First-principles data

DFT (r2SCAN) predicts that rhombohedral K4CdCl6 (R-3c) (biaxial ε∥ = -1.5%, (0001) plane) has an E_strained − E_unstrained of 2.027 meV per atom and an average in-plane normal stress (+ tensile, − compressive) of -0.617 GPa. PET-OMat-S (machine-learned potential) gives CoFe3Ni4 (P4/mmm) (+1.5% shear strain between [100] and [001]) an E_strained − E_unstrained of 0.947 meV per atom and a shear stress of 1.834 GPa. PET-OMat-S (machine-learned potential) gives orthorhombic Cr3Al2B2 (Cmmm) (biaxial ε∥ = -1%, (001) plane) (remark: not the ground state) an E_strained − E_unstrained of 2.502 meV per atom and an average in-plane normal stress (+ tensile, − compressive) of -3.844 GPa. PET-MAD-S 1.6 (machine-learned potential) gives hexagonal La3IrNi2Pb3 (P-62m) ((0001)-plane biaxial strain: -2.25%, cell clamped out of plane) an E_strained − E_unstrained of 13.24 meV per atom and an average in-plane normal stress (+ tensile, − compressive) of -3.975 GPa. MACE-MPA-0 (machine-learned potential) gives rhombohedral CsCrTe2 (R3m) (biaxial ε∥ = -1%, (0001) plane) an E_strained − E_unstrained of 1.390 meV per atom and an average in-plane normal stress (+ tensile, − compressive) of -0.674 GPa. MACE-MPA-0 (machine-learned potential) predicts that LaLuCu2O5 (Cm) (+1.2% uniaxial strain along [010]) has an E_strained − E_unstrained of 0.960 meV per atom and a uniaxial stress (+ tensile, − compressive) of 1.959 GPa. DFT (LDA) predicts that rhombohedral COS (R3m) (biaxial ε∥ = +1%, (10-10) plane) has an E_strained − E_unstrained of 0.124 meV per atom and an average in-plane normal stress (+ tensile, − compressive) of 0.310 GPa. DFT (PBEsol) predicts that monoclinic FePt5 (C2/m) ((100)-plane biaxial strain: +2%, cell clamped out of plane) (remark: doubtful) has an E_strained − E_unstrained of 19.68 meV per atom.